{"formula": "orthorhombic LuGe3", "sg": "Cmcm, #63", "xc": "PET-MAD-S 1.6 (machine-learned potential)", "bulk modulus K [GPa]": 79}
{"formula": "Sn6SSe4Te", "sg": "P3m1", "xc": "PET-OMat-S (machine-learned potential)", "bulk modulus K [GPa]": 32}